DFT results

| crystal | symmetry | theory | result | experimental value |
|---|---|---|---|---|
| Ra2AmF8 | C2/m | r2SCAN shifted to the HSE06 gap | refractive index extrapolated to infinite wavelength 1.62; high-frequency dielectric constant ε∞ 2.62; index of refraction at 589 nm 1.63; zero-frequency electronic birefringence Δn(0) 0.040; Δn(589 nm) 0.043; Vd 52 | - |
| type-II clathrate Ge | Fd-3m | r2SCAN | slope of Eg versus pressure 58.2 meV/GPa; calculated band gap volume deformation potential -3.61 eV; calculated logarithmic volume derivative of the minimum direct bandgap -3.61 eV; incompressibility K 62.1 GPa | Ge (diamond, Fd-3m): pressure slope of the gap 50 meV/GPa (290 K), bulk modulus 75 GPa (300 K) |